Simulation summary

Within PBEsol, S replacing Se (SSe) in GaCuMg2Se4 (I-42m, tetragonal) (sublattice concentration 1/20) is found to have a calculated widest gap near the Fermi level of 0.967 eV and a calculated gap between filled and empty levels of 0.967 eV.
Zn2MgS2Te (P3m1, trigonal) was studied in LC-ωPBE, where its calculated widest gap near the Fermi level equals 6.275 eV and its calculated gap between filled and empty levels equals 6.275 eV.
Within r2SCAN+D4, a neutral Al antisite on the Sb site (AlSb) (site 3 of 3) in AlGa6AsSb6 (Imm2, orthorhombic) (28 atoms per supercell) is found to have a calculated widest gap near the Fermi level of 0.253 eV and a calculated gap between filled and empty levels of 0.000 eV.
Within GAM, Nb2Mg2O7 (P-1, triclinic) is found to have a calculated widest gap near the Fermi level of 3.515 eV and a calculated gap between filled and empty levels of 3.515 eV.
A neutral Ag-site vacancy (VAg) (next to 1 O and 1 S) in In2Ag2SO3 (Pm, monoclinic) (32 atoms per supercell) was studied in HSE06, where its calculated widest gap near the Fermi level equals 0.260 eV and its calculated gap between filled and empty levels equals 0.000 eV.
Within HSE06, neutral interstitial Cu (Cu_i) in Zn4CdMg3S8 (Cm, monoclinic) (32 atoms per supercell) (remark: doubtful) is found to have a calculated widest gap near the Fermi level of 2.068 eV, a net spin moment of the cell of 0.500 μB and a largest spin moment on one atom of 0.094 μB.
A neutral Sb antisite on the As site (SbAs) (site 2 of 3) in AlGaAsSb (P1, triclinic) (36 atoms per supercell) was studied in evGW@r2SCAN, where its calculated widest gap near the Fermi level equals 1.171 eV and its calculated gap between filled and empty levels equals 1.171 eV.
A neutral As antisite on the In site (AsIn) in Al2In2P3As (Fmm2, orthorhombic) (32 atoms per supercell) was studied in HSE06, where its calculated widest gap near the Fermi level equals 0.730 eV and its calculated gap between filled and empty levels equals 0.730 eV.